With LAK on r2SCAN geometries, we obtain for an In atom (neighbours O at 2.02, 2.06, 2.14, 2.18 and 2.31 Å; nearest metal Ga at 3.02 Å; 4.73 Å from the defect) at an O vacancy (charge +1; the missing O was bonded to 2 Ga and 1 Zn; nearest metals Ga at 1.8 Å, Zn at 2.1 Å, Ga at 2.7 Å, Zn at 3.1 Å and Zn at 3.6 Å) in InGaZnO$_4$ in a low-density amorphous state at 5.24 g/cm³ (remark: a learned potential made the glass; this form is never the stable one in HSE06) a local s spin magnetization inside the PAW sphere of 0.001 electrons, an on-site p spin magnetisation within the PAW radius of 0.001 electrons and a d-projected spin population within the atomic PAW sphere of 0.001 electrons.
With LDA, we obtain for an antiparallel bilayer of SnS2 sliding from AbC AcB to AbC BaC stacking (under a vertical pressure of 1 GPa, sites lettered from the bottom, anions in capitals) (remark: the same calculation in r2SCAN+rVV10 missed its lab check) a shear domain wall thickness in the FK model of 2.61 nm.
Calculations on the reaction Hf-O-H* + Hf(NMe2)4 → Hf-O-Hf(NMe2)3* + HNMe2 (next cycle's ligand exchange; following O-H* + HfCl4 → O-HfCl3* + HCl and then O-HfCl3* + H2O → O-HfCl2(OH)* + HCl and then O-HfCl2(OH)* + H2O → O-HfCl(OH)2* + HCl and then O-HfCl(OH)2* + H2O → O-Hf(OH)3* + HCl; the grafted Hf is bonded to one O and one OH of the surface) on α-cristobalite SiO2(101) with 4.9 single silanols per nm² (1.63 nm² cell) with HSE06-D3(BJ)//r2SCAN+rVV10 (remark: r2SCAN+rVV10 missed its lab check on barriers; a lower path may exist; other bonds change too) yield a transition-state energy relative to the adsorbed state of 0.24 eV, an apparent barrier referenced to separated reactants of -1.78 eV, a reverse barrier from the adsorbed products of 1.07 eV and an E$_a$,overall incl. desorption (largest energy increase from any state to a later one) of 1.32 eV.
Calculations on [SiF(OH)$_4$]− in water (trigonal-bipyramidal geometry, singlet state) with B3LYP-D4/C-PCM with 12 explicit outer waters yield an average silicon–fluorine bond length of 1.823 Å, a mean bond length ⟨Si–OH⟩ of 1.693 Å, a hydrogen-bond number N$_{HB}$ (donor: solute, acceptor: outer waters) of 4 and a number of hydrogen bonds accepted from outer-sphere water molecules of 6.
With TASK, we obtain for an O vacancy with added NH near the interface of amorphous HfO$_2$ on amorphous In$_2$O$_3$ (1.3 Å into the a-In$_2$O$_3$ from interface 1) (remark: one site in one model; a metastable level in HSE06; the glass itself may hold the carrier; the same calculation in HSE06 missed its lab check) a +1/0 trap level above the valence band edge of amorphous In$_2$O$_3$ of 0.68 eV.
Calculations on the O-site N dopant in amorphous InGaZnO (In/Ga/Zn = 4/1/1) (mean of the values at the individual sites) with r²SCAN (remark: a learned potential made the glass; not checked against measurements, and a related check on crystals missed) yield a transition level ε(+/-) measured from the VBM of 0.83 eV.
Calculations on migration of the F interstitial in Pd$_2$Si (P-62m, hexagonal) (F at the maximum of the energy profile for [001] diffusion, neighboring 1 Si) with r²SCAN yield a vibrational quantum of F for the lower of two modes orthogonal to the reaction coordinate (rigid host) of 44 meV and a vibrational quantum of F for the higher of two modes orthogonal to the reaction coordinate (rigid host) of 67 meV.
With DD-PBE0 on HSE06 geometries, we obtain for the vacancy–Sn complex (V$_{In}$–Sn$_{In}$) in cubic In$_2$O$_3$ (charge -1, spin 1/2, on the In site with 6 O at a mean 2.18 Å and the In site with 6 O at a mean 2.19 Å, about C1 symmetry, nucleus: In with 6 O at 2.16 to 2.20 Å, 2.2 Å from the atom with the most spin) (remark: this charge is never the stable one) a NQCC of ¹¹⁵In of 170 MHz and a local spin population from Voronoi analysis of -0.006 electrons.
With transition-state theory on rev-vdW-DF2//r2SCAN+rVV10, we obtain for tetrakis(dimethylamido)hafnium adsorbed on a full inhibitor layer of aniline (bound by aniline + OH* → C6H6N* + H2O; 2.7 per nm²) on amorphous MoO$_3$ slab with a surface OH density of 4.1 per nm², modeling the native oxide on molybdenum (1.46 nm² supercell) (remark: not checked against measurements; one patch of a glass that a learned potential made; with estimated vibrations) an Arrhenius parameter E$_a$ of molecular desorption at 250 °C of 1.37 eV, a 150 °C rate constant for desorption as the intact molecule, as log10(k/s⁻¹) of 4.0, a 250 °C rate constant for desorption as the intact molecule, as log10(k/s⁻¹) of 7.2 and a 350 °C rate constant for desorption as the intact molecule, as log10(k/s⁻¹) of 9.3.
With RPBE//rev-vdW-DF2, we obtain for the Ni(CO)$_4$ + O → Ni(CO)$_3$ + CO$_2$ reaction with all species adsorbed on Ni(111) (remark: the barrier may be far too high, as the path may not begin at the reactant's lowest pose; only an estimate, as no saddle converged; a reactant or product has no intact minimum) a reaction barrier referenced to the separately adsorbed reactants of 1.16 eV.
Calculations on the Kr + Rb system (two neutral atoms in free space) (lowest-lying state found, measured from the free-atom dissociation limit) with scalar-relativistic LDA (remark: not checked against measurements) yield an E$_{int}$ at R = 0.3 Å of 8479.0 eV, an E$_{int}$ at R = 0.35 Å of 5732.7 eV, an E$_{int}$ at R = 0.4 Å of 3968.5 eV, an E$_{int}$ at R = 0.45 Å of 2856.3 eV, an E$_{int}$ at R = 0.5 Å of 2133.7 eV and an E$_{int}$ at R = 0.6 Å of 1157.6 eV.
Calculations on the Σ3 (55-7)/(-1-13)[1-10] asymmetric tilt grain boundary in fcc Rh with r²SCAN (remark: this method missed its lab check) yield a grain-boundary energy γ$_{GB}$ of 1.236 J m-2 and an interfacial excess volume per unit area of 0.22 Å.
Calculations on originally adsorbate-free Si(111) in the (2×2) adatom/rest-atom reconstruction, with 1.3 H nm⁻² added by adsorption (1.53 nm² surface cell) with r2SCAN+rVV10 yield an avg. Bader partial charge, added H on 1 Si of -0.66 e and a d_H-Si (avg.), added H bound to 1 Si of 1.494 Å.
Calculations on a Cl atom (in Cl4Ta; bonded to Ta, and to Ru of the surface) of reacted TaCl5 (split into Cl4Ta (on Al and Ru) and Cl (on Al and Ru)) on clean RuAl(110) surface (at a coverage of 1.00/nm²) with PBEsol ΔSCF on r2SCAN+rVV10 geometries (remark: its lab check passed, but had no case like this; other products may be lower) yield a Cl 2p3/2 binding energy (referenced to the Fermi level, calibrated to one measured line) of 198.89 eV.
Calculations on a T-phase (P4mm) PbTiO$_3$ (001) layer between two grounded Pt (001) contacts (13 cation planes thick, ending in PbO, fcc Pt strained to fit the film, abrupt single-domain model) with TASK on r2SCAN+rVV10 geometries (remark: the same calculation in r2SCAN+rVV10 missed its lab check; includes any change in the interface's bonding) yield a switching-induced shift of the electron injection barrier (P away from minus toward the electrode) of 0.44 eV.
With harmonic transition-state theory on RPBE//rev-vdW-DF2, we obtain for the bond scission of adsorbed SiHF$_3$ that gives SiF$_3$* and H* on ruthenium (0001) (remark: it probably has a faster way to split; no saddle was found on the path; the reactant is unbound in this method, so this means little) a lg(k$_{fwd}$/s⁻¹) at 200 °C of 13.0, a lg(k$_{fwd}$/s⁻¹) at 300 °C of 13.1 and a lg(k$_{fwd}$/s⁻¹) at 400 °C of 13.1.